compound  case  functional  remark  result
amorphous InZnO_x (In/Zn = 2/1)  In atom (bonded to 4 O and 1 H; to 5 O without the defect; 2.04 Å from the defect) at an O vacancy holding two H (charge +2; as one H on metal and a hydroxyl; the missing O was bonded to 1 In and 2 Zn; nearest metals Zn at 1.7 Å, In at 2.1 Å, Zn at 2.5 Å, In at 3.4 Å and In at 3.5 Å)  r2SCAN meta-GGA  such values missed their lab check, which had only other elements; a learned potential made the glass  ¹¹⁵In quadrupolar coupling constant C_Q 239 MHz; electric-field-gradient (EFG) asymmetry η 0.59
amorphous InZnO_x (In/Zn = 5/1)  O atom (neighbours Zn at 1.88 Å (which has 4 O), In at 2.02 Å (5 O), In at 2.08 Å (6 O); 3.49 Å from the defect) at an O vacancy (charge +2; the missing O was bonded to 4 In; nearest metals In at 2.3 Å, In at 2.7 Å, In at 2.7 Å, In at 2.9 Å and In at 3.5 Å), 1 eV broadening, energy scale calibrated to ZnO's measured peak  LAK with a full core hole on r2SCAN geometries  such values missed their lab check; a learned potential made the glass; includes a lasting rearrangement of the glass  E_peak (O K-edge XAS, peak 5 of 5) 546.9 eV